Computed values

| compound | symmetry | system | method | remark | result |
|---|---|---|---|---|---|
| FePd$_3$Cu | #63 | - | DFT-LDA | - | density of states within about 0.2 eV of the Fermi level 0.633 states/eV per atom; spin polarisation near the Fermi level -49.14 %; largest spin moment on one atom 3.078 μB |
| MnBSi | #11 | - | r²SCAN | - | density of states within about 0.2 eV of the Fermi level 0.177 states/eV per atom |
| AuAg$_4$In | #12 | (100) facet, 13.0 Å slab | HSE | - | density of states within about 0.2 eV of the Fermi level 0.237 states/eV per atom |
| VMo$_{11}$ | - | film, in (001) orientation,, ~13 Å slab cut parallel to {110} of the cubic parent structure, with W occupying the outermost Mo sites | GGA-PBEsol | doubtful | density of states within about 0.2 eV of the Fermi level 0.712 states/eV per atom |
| Yb$_3$Co | #62 | (100) facet, 3.6 Å slab | r2SCAN+SOC | 4f moments left out | density of states within about 0.2 eV of the Fermi level 0.558 states/eV per atom; largest spin moment on one atom 1.366 μB; largest orbital moment on one atom, in size 0.052 μB |
| BaPd2Au | R-3m | (10-10) surface, 8.0 Å film | GGA-PBEsol | - | density of states within about 0.2 eV of the Fermi level 0.472 states/eV per atom |
| SrCa$_2$In$_2$Ge | #63 | (010) facet, 11.7 Å slab | HSE | - | density of states within about 0.2 eV of the Fermi level 0.311 states/eV per atom |
| CaNiSi$_2$ | - | film, in (11$\bar{2}$0) orientation,, ca. 8 Å thick, in the ordered crystal's own setting | SG4 | - | density of states within about 0.2 eV of the Fermi level 0.419 states/eV per atom |
| DyAu2In | Fm-3m | - | GGA-PBEsol | - | density of states within about 0.2 eV of the Fermi level 2.408 states/eV per atom; mean Fermi velocity 1.626 10⁵ m/s; spin polarisation near the Fermi level -80.91 %; largest spin moment on one atom 4.706 μB |
| MoRh3Al2 | P4/mmm | (110) surface, 4.0 Å film | GGA-PBEsol | doubtful | density of states within about 0.2 eV of the Fermi level 1.011 states/eV per atom |
| Co$_2$PtNi$_3$ | #38 | (010) facet, 3.9 Å slab | optPBE-vdW | - | density of states within about 0.2 eV of the Fermi level 1.563 states/eV per atom; spin polarisation near the Fermi level -76.81 %; largest spin moment on one atom 1.967 μB |
| TaWN | #129 | (100) facet, 7.7 Å slab | HSE12s | doubtful | density of states within about 0.2 eV of the Fermi level 0.484 states/eV per atom |